{"compound": "beta-Si₃N₄", "system": "substitutional Pd on the Si site, spin-1 center in the 0 charge state, symmetry close to C1", "method": "PBEsol on HSE06 geometries", "remark": "the ground state is unsure", "integrated spin density summed over all N sites [electrons]": 1.14, "integrated spin density summed over all Pd sites [electrons]": 0.76, "integrated spin density summed over all Si sites [electrons]": 0.10}